{"formula": "MoNbS3", "sg": "P21/m, #11", "xc": "r2SCAN", "density of states within about 0.4 eV of the Fermi level [states/eV per atom]": 0.352}
{"formula": "Cd2Hg3SeTe4", "sg": "Imm2", "xc": "PBE", "formation energy [eV/atom]": -0.29}
{"formula": "K3P", "sg": "P63/mmc", "case": "(0001) surface, 15.2 Å film", "xc": "PBE+D3", "electron affinity [eV]": 1.86}
{"formula": "HfZrO4", "sg": "P-4m2", "xc": "HSE06@PBE", "computed widest gap near the Fermi level [eV]": 6.275, "computed gap between filled and empty levels [eV]": 6.275}
{"formula": "Si4C", "sg": "Cm, #8", "case": "neutral silicon vacancy (site 8 of 8), 30-atom host supercell, Si-rich regime", "xc": "PBEsol", "formation energy [eV]": 0.91}
{"formula": "GeSi5", "sg": "P3m1", "case": "(11-20) surface, 3.9 Å film, hydrogen-capped", "xc": "WC", "computed smallest direct gap [eV]": 2.094}
{"formula": "Ga3ZnAg8Li4", "sg": "Pm-3m, #221", "xc": "SevenNet-0 (machine-learned potential)", "bulk modulus [GPa]": 66}
{"formula": "B1 RbCl", "lab value": "formation enthalpy -435.4 kJ/mol (298 K)", "xc": "SevenNet-l3i5 (machine-learned potential)", "formation energy [eV/atom]": -1.99}
{"formula": "Al2GaP2As", "sg": "Imm2, #44", "case": "(010) facet, 3.9-Å-thick slab", "xc": "r2SCAN+D3(BJ)", "computed smallest direct gap [eV]": 2.386}
{"formula": "AlCu3", "sg": "Pmmn, #59", "lab value": "AlCu3 (phase not stated): formation enthalpy -16.8 kcal/mol, or -0.182 eV/atom (298 K)", "xc": "PBE", "formation energy [eV/atom]": -0.19}
{"formula": "W2MoS5Se", "sg": "Cm", "case": "sheet, 2 layers", "xc": "PBE+D3(BJ)", "cleavage energy [J/m2]": 0.57}
{"formula": "Fe2C", "sg": "Pnnm", "case": "(001) surface, 4.2 Å film", "xc": "PBEsol", "density of states within about 0.2 eV of the Fermi level [states/eV per atom]": 1.023, "spin polarisation near the Fermi level [%]": -59.32, "largest spin moment on one atom [μB]": 2.151}
{"formula": "YB2", "case": "film with its surfaces parallel to the (11-20) planes, thickness: approx. 10 Å", "xc": "WC", "density of states within about 0.2 eV of the Fermi level [states/eV per atom]": 0.479}
{"formula": "HPbOBr", "sg": "Pnma", "case": "(100) surface, 7.3 Å film", "xc": "HSE06", "computed smallest direct gap [eV]": 4.230}
{"formula": "TiAs", "sg": "P63/mmc", "case": "(11-20) surface, 7.3 Å film", "xc": "PBE", "surface energy [J/m2]": 1.31}
{"formula": "Si5C3", "sg": "P-43m, #215", "xc": "PBE", "volume [Å³/atom]": 12.7}
{"formula": "BiSb3Se3Te3", "sg": "Cm, #8", "xc": "PET-OMAD-S+D3(BJ) (machine-learned potential)", "volume [Å³/atom]": 27.7}
{"formula": "TaAsO5", "sg": "C2/c, #15", "xc": "MACE-MPA-0 (machine-learned potential)", "remark": "doubtful: it relaxed to a cell whose proportions differ from the given one's by over 8%", "volume [Å³/atom]": 14.8}
{"formula": "NiCoFe", "sg": "I4mm, #107", "xc": "EAM (force field)", "volume [Å³/atom]": 11.2}
{"formula": "InTlTe5", "sg": "I-4, #82", "xc": "PBE+D3(BJ)", "formation energy [eV/atom]": -0.19}
{"formula": "TiSiO4", "sg": "F-43m, #216", "xc": "PBEsol", "shear modulus (Hill average) [GPa]": 25.95, "Young's modulus (Hill average) [GPa]": 72.48, "highest zone-centre vibration of the computed cell [cm⁻¹]": 1137, "Poisson's ratio (Hill average)": 0.396, "longitudinal speed of sound in a polycrystal [km/s]": 8.953, "transverse speed of sound in a polycrystal [km/s]": 3.710}
{"formula": "InGaSeTe", "sg": "R3m", "case": "sheet, 1 layer", "xc": "PBEsol", "remark": "doubtful", "electron affinity [eV]": 4.22}
{"formula": "spinel Ti2LiO4", "case": "chlorine substitutional on oxygen, 12.5% Cl-doped", "xc": "r2SCAN", "lattice constant a [Å]": 8.588, "mean distance from the doped site to its 4 nearest neighbours [Å]": 2.424, "change in volume per atom [%]": 7.434}
{"formula": "CsCl-type CoSi", "sg": "Pm-3m, #221", "case": "(110) facet, 7.8-Å-thick slab", "lab value": "CoSi (P213): work function 4.87 eV (polycrystal)", "xc": "LDA", "remark": "doubtful", "work function [eV]": 5.08}